We ran HSE06 hybrid DFT on an O vacancy with added 2 H near the interface of amorphous SiO2 on amorphous InGaZnO4 (model 2) (1.3 Å into the amorphous InGaZnO4 from interface 2) (remark: one site in one model; a metastable level; the glass itself may hold the carrier; the passivant doesn't stay bonded at the defect; this method missed its lab check) and found that its Fermi level above the amorphous InGaZnO4 VBM at which charge states +1 and 0 have equal formation energy is 2.17 eV.